Simulation summary

Compound	Method	Remark	Result
single Cu adatom at an A-type step on Cu(111) with Sn in every other edge site	transition-state theory on PBEsol with r²SCAN+rVV10's prefactor	the same calculation in r2SCAN+rVV10 missed its lab check on barriers; the adatom is metastable, as it's lower once it enters or rearranges the surface; the added element's arrangement is assumed; the prefactor is assumed, and may be tenfold off	step-down rate per path via exchange with a step-edge atom at 25 °C 1.4e+09 s⁻¹; step-down rate per path via exchange with a step-edge atom at 100 °C 6e+09 s⁻¹; step-down rate per path via exchange with a step-edge atom at 250 °C 3.2e+10 s⁻¹; step-down rate per path via exchange with a step-edge atom at 400 °C 8e+10 s⁻¹
a single Ru adatom at a close-packed step of Ta(110)	transition-state theory on PBEsol	the same calculation in r2SCAN+rVV10 missed its lab check on barriers; the prefactor is assumed, and may be tenfold off	step-down rate per path via exchange with a step-edge atom at 25 °C 1.6 s⁻¹; step-down rate per path via exchange with a step-edge atom at 100 °C 400 s⁻¹; step-down rate per path via exchange with a step-edge atom at 250 °C 230000 s⁻¹; step-down rate per path via exchange with a step-edge atom at 400 °C 7.5e+06 s⁻¹
isolated palladium adatom at an A step on Pd(111)	transition-state theory on RPBE with PBEsol's prefactor	the same calculation in r2SCAN+rVV10 missed its lab check on barriers; the slab's magnetism may be an artefact; the prefactor is assumed, and may be tenfold off	step-down rate per path via exchange with a step-edge atom at 25 °C 150000 s⁻¹; step-down rate per path via exchange with a step-edge atom at 100 °C 4e+06 s⁻¹; step-down rate per path via exchange with a step-edge atom at 250 °C 1.7e+08 s⁻¹; step-down rate per path via exchange with a step-edge atom at 400 °C 1.4e+09 s⁻¹
single Ti adatom at a type-A step edge (square microfacet) of Ru(0001)	transition-state theory on PBEsol	the same calculation in r2SCAN+rVV10 missed its lab check on barriers; the prefactor is assumed, and may be tenfold off	step-down rate per path via exchange with a step-edge atom at 25 °C 360000 s⁻¹; step-down rate per path via exchange with a step-edge atom at 100 °C 9.4e+06 s⁻¹; step-down rate per path via exchange with a step-edge atom at 250 °C 3.9e+08 s⁻¹; step-down rate per path via exchange with a step-edge atom at 400 °C 3.1e+09 s⁻¹
a single Ir adatom at a B step (with a triangular microfacet), with Si in every second site of its edge, of Ir(111)	transition-state theory on RPBE with r²SCAN+rVV10's prefactor	the same calculation in r2SCAN+rVV10 missed its lab check on barriers; the adatom is metastable, as it's lower once it enters or rearranges the surface; the added element's arrangement is assumed; the prefactor is assumed, and may be tenfold off	step-down rate per path via exchange with a step-edge atom at 25 °C 190000 s⁻¹; step-down rate per path via exchange with a step-edge atom at 100 °C 5.2e+06 s⁻¹; step-down rate per path via exchange with a step-edge atom at 250 °C 2.3e+08 s⁻¹; step-down rate per path via exchange with a step-edge atom at 400 °C 1.9e+09 s⁻¹
single Al adatom at a type-A step edge (square microfacet) of Pt(111)	transition-state theory on RPBE with PBEsol's prefactor	the same calculation in r2SCAN+rVV10 missed its lab check on barriers; the prefactor is assumed, and may be tenfold off; only a scale, as the barrier is under 3 kT	step-down rate per path via exchange with a step-edge atom at 400 °C 2.6e+11 s⁻¹
isolated W adatom at the B-type step (triangular microfacet) on Rh(111)	transition-state theory on PBEsol	the same calculation in r2SCAN+rVV10 missed its lab check on barriers; the adatom is metastable, as it's lower once it enters or rearranges the surface; the prefactor is assumed, and may be tenfold off; only a scale, as the barrier is under 3 kT	step-down rate per path via exchange with a step-edge atom at 25 °C 2.5e+11 s⁻¹; step-down rate per path via exchange with a step-edge atom at 100 °C 4e+11 s⁻¹; step-down rate per path via exchange with a step-edge atom at 250 °C 7e+11 s⁻¹; step-down rate per path via exchange with a step-edge atom at 400 °C 9.5e+11 s⁻¹
single Ti adatom at a type-A step edge (square microfacet) of Ni(111)	transition-state theory on RPBE	the same calculation in r2SCAN+rVV10 missed its lab check on barriers; the prefactor is assumed, and may be tenfold off	step-down rate per path via exchange with a step-edge atom at 25 °C 9.6e+09 s⁻¹; step-down rate per path via exchange with a step-edge atom at 100 °C 3e+10 s⁻¹; step-down rate per path via exchange with a step-edge atom at 250 °C 1.1e+11 s⁻¹
single Mo adatom at a close-packed step on Mo(110) with Sb in every other edge site	transition-state theory on PBEsol with r²SCAN+rVV10's prefactor	the same calculation in r2SCAN+rVV10 missed its lab check on barriers; the adatom is metastable, as it's lower once it enters or rearranges the surface; the added element's arrangement is assumed; the prefactor is assumed, and may be tenfold off	step-down rate per path via exchange with a step-edge atom at 25 °C 2.2e-10 s⁻¹; step-down rate per path via exchange with a step-edge atom at 100 °C 5.6e-06 s⁻¹; step-down rate per path via exchange with a step-edge atom at 250 °C 0.61 s⁻¹; step-down rate per path via exchange with a step-edge atom at 400 °C 380 s⁻¹
isolated Cu adatom at the B-type step (triangular microfacet) on Al(111)	transition-state theory on PBEsol with r²SCAN+rVV10's prefactor	the same calculation in r2SCAN+rVV10 missed its lab check on barriers; the prefactor is assumed, and may be tenfold off; only a scale, as the barrier is under 3 kT	step-down rate per path via exchange with a step-edge atom at 25 °C 2.1e+12 s⁻¹; step-down rate per path via exchange with a step-edge atom at 100 °C 2.2e+12 s⁻¹; step-down rate per path via exchange with a step-edge atom at 250 °C 2.3e+12 s⁻¹; step-down rate per path via exchange with a step-edge atom at 400 °C 2.4e+12 s⁻¹
isolated Cu adatom at the B-type step (triangular microfacet) on Au(111)	transition-state theory on PBEsol with r²SCAN+rVV10's prefactor	the same calculation in r2SCAN+rVV10 missed its lab check on barriers; the prefactor is assumed, and may be tenfold off	step-down rate per path via exchange with a step-edge atom at 25 °C 7e+07 s⁻¹; step-down rate per path via exchange with a step-edge atom at 100 °C 5.8e+08 s⁻¹; step-down rate per path via exchange with a step-edge atom at 250 °C 6.5e+09 s⁻¹; step-down rate per path via exchange with a step-edge atom at 400 °C 2.5e+10 s⁻¹